[r2SCAN] low-density a-InGaZnO₄ (ρ = 4.75 g/cm³), O atom (bonded to 1 In, 2 Ga and 1 Zn; to 1 In, 1 Ga and 1 Zn without the defect; 3.24 Å from the defect) at an O vacancy holding two H (charge 0; as two H on metals; the missing O was bonded to 2 In and 1 Ga; nearest metals Ga at 1.9 Å, In at 2.3 Å, In at 2.3 Å, In at 3.5 Å and Zn at 4.0 Å) (remark: not checked against measurements; a learned potential made the glass; with the core hole its sign may differ): initial-state O 1s binding energy relative to the average for oxygen in the defect-free film = -0.16 eV, defect-induced initial-state shift in the O 1s binding energy of the same atom = -0.07 eV